Simulation summary

Task: estimate the r2SCAN+rVV10 result for CsK2Sr2Cl7 in C2/m.
Answer: electron effective mass 0.48 m0

Task: estimate the r2SCAN result for the niobium silicide Nb₂Si in No. 62.
Answer: average net Bader charge per Nb atom 0.69 e and average net Bader charge per Si atom -1.38 e

Q: What does r2SCAN give for the Ba-Mg-Zn-Ga compound Ba₂Mg₆ZnGa in No. 166?
A: The barium 5p occupation number per atom is 6.0, the normalized first moment of the occupied Ba 5p projected density of states about EF is -14.43 eV, the zinc 3d occupation number per atom is 10, the normalized first moment of the occupied Zn 3d projected density of states about EF is -7.60 eV, the gallium 4s occupation number per atom is 1.7 and the normalized first moment of the occupied Ga 4s projected density of states about EF is -6.24 eV.

Task: estimate the r2SCAN+rVV10 result for the Ca-Rh-Cu-Zn compound Ca₄Rh₂CuZn in No. 187.
Answer: bulk resistivity times mean free path along the axis where the product is largest 22.3 ×10⁻¹⁶ Ω m²